DFT results

Formula & Space group & Method & Bulk modulus [GPa] \\
\hline
K4 O5 S1 & Cmc2_1 & r2SCAN+rVV10 & 28 \\
Cs1 In1 Se2 & C2/c & r2SCAN+rVV10 & 24 \\
Ba2 Ge2 Se1 Si2 Sr1 & Ima2 & r2SCAN+rVV10 & 39 \\
Ir3 Rh1 Si2 & P-4m2 & DFT-r2SCAN & 262 \\
Rb2TeSe3 & P21/c & r2SCAN+rVV10 & 14 \\
Bi1 K1 S1 Te1 & P2_1/c & r2SCAN+rVV10 & 28 \\
ordered Ba0.75Sr0.25O & R-3m & DFT-r2SCAN & 79 \\
Fe1 Mn2 Rh3 & P-3m1 & DFT-r2SCAN & 198 \\
2H-YCuO2 & - & DFT-r2SCAN & 128 \\
Ir4 Mn1 Re3 & Pmma & DFT-r2SCAN & 331 \\
Zn15Al & P-6m2 & r2SCAN+rVV10 & 86 \\
ordered Hf0.5Zr0.5C & R-3m & DFT-r2SCAN & 238 \\
Fr1 Nb3 O6 & R-3 & r2SCAN+rVV10 & 84 \\
WRu2Os & Ama2 & DFT-r2SCAN & 355 \\
W32Mo2N35 & Cmmm & DFT-r2SCAN & 362 \\
Ge1 Ni1 Pd1 & P-62m & DFT-r2SCAN & 180 \\
Hf12PbGe4C6Bi & P-6 & DFT-r2SCAN & 151 \\
MgZnP2Se6 & P21 & r2SCAN+rVV10 & 30 \\
MnNi12Si12 & Pmmm & DFT-r2SCAN & 185 \\
Al4 Cs2 Cu1 Si2 & I4/mmm & r2SCAN+rVV10 & 31 \\
Mg2HfTi2CN4 & R-3m & DFT-r2SCAN & 215 \\
Ca1 Ni4 Y1 & F-43m & DFT-r2SCAN & 115 \\
Sb2 Sc3 Te2 Tl1 & R-3m & DFT-r2SCAN & 49 \\
ordered Ge0.25Si0.75 & I-42d & r2SCAN+rVV10 & 93 \\